DFT results

[HSE06 hybrid DFT] aluminum nitride, Be_Al-Y_Al complex, charge 0, spin 1/2, about C1 symmetry, nucleus: Al with 4 N at 1.85 to 1.92 Å, 1.92 Å from the atom with the most spin (remark: the isotropic part lacks core polarization): ²⁷Al Fermi contact coupling A_iso = -23.4 MHz, axial part b of the aluminum-27 hyperfine interaction (A∥ = A_iso + 2b) = 0.59 MHz
[HSE06 hybrid DFT] corundum (alumina), Ge_Al-Mg_Al complex, charge +1, spin 1/2, about C1 symmetry, nucleus: Al with 6 O at 1.83 to 2.01 Å, 1.85 Å from the atom with the most spin (remark: HSE06, which gave the structure, may spread the hole too far; the isotropic part lacks core polarization): ²⁷Al Fermi contact coupling A_iso = -22.0 MHz, axial part b of the aluminum-27 hyperfine interaction (A∥ = A_iso + 2b) = 0.98 MHz